Computed values

Formula & Space group & Case & Functional & Remark & Result \\
\hline
zinc- and silicon-codoped wurtzite AlN, with 4.17% and 4.17% of cation sites occupied, respectively & - & cell and ions relaxed to zero stress, one Al$_{44}$Zn$_{2}$Si$_{2}$N$_{48}$ SQS cell, single ferroelectric domain & HSE06 & not checked against measurements & piezoelectric modulus e$_{33}$ 1.47 C/m2; piezoelectric modulus e$_{31}$ -0.59 C/m2; piezoelectric modulus e$_{15}$ -0.32 C/m2; e$_{31}$,f -1.01 C/m2 \\
NH3 adsorbed on TiN(111), with a full layer of O in the places of the next N & - & coverage 1.08 per nm², intact & rev-vdW-DF2 & an idealized termination & min. d(N–Ti), adsorbate N to surface Ti 2.23 Å \\
Cu & Fm-3m & Si-Cl pair (Si on Cu's site and Cl on Cu's site), 108-site supercell, 3.09 Å apart, on lattice sites 2.53 Å apart, sharing no host neighbours & r2SCAN & - & closest Cl-Cu contact 2.30 Å; distance of the chlorine atom from its nominal lattice position 0.41 Å \\
wurtzite AlN with Er on 50% of the cation sites & - & stress-free, one quasi-random Al24Er24N48 cell & PBEsol & - & static dielectric constant perpendicular to c at fixed strain 11.24; ε$_{∥}$(0) for E ∥ c at fixed strain 15.72 \\
AlMe2Cl on Br-terminated Si(100)-(2×1) with one Br per dimer atom & - & adsorbed without dissociation, 0.85/nm² & RPBE-D3//r²SCAN+rVV10 & not checked against measurements; at best metastable, as a reacted form is lower in r2SCAN+rVV10 & energy of adsorption from one-half of an isolated [(CH3)2AlCl]2 molecule 0.19 eV \\
Zr(NEtMe)4 adsorbed on Ru(0001), with a full layer of H in fcc hollows & - & adsorbed without dissociation, 0.63/nm² & r²SCAN+rVV10 & - & shortest non-bonded adsorbate H to surface Ru distance 2.80 Å; largest Zr-N bond length change, adsorbed minus free molecule 0.050 Å; largest C-H bond length change, adsorbed minus free molecule -0.012 Å \\
perovskite CaNiH$_{3}$ & - & relaxed using the r2SCAN functional & PBEsol + Boltzmann transport with a constant mean free path & not checked against measurements & transverse orbital magnetoresistance Δρ/ρ at Bλ = 100 T nm (averaged over three axes) 0.38 %; transverse orbital magnetoresistance Δρ/ρ at Bλ = 1000 T nm (averaged over three axes) 14 %; three-axis-averaged longitudinal orbital magnetoresistance at Bλ = 100 T·nm 0.056 %; three-axis-averaged longitudinal orbital magnetoresistance at Bλ = 1000 T·nm 0.80 % \\
gas-phase dissociative ionization e⁻ + ZnH(iPr) → Zn(iPr) + H⁺ + 2 e⁻ & - & - & CCSD(T)//ωB97X-D3(BJ) & not checked against measurements & thermochemical threshold E$_{th}$(0 K) 16.87 eV \\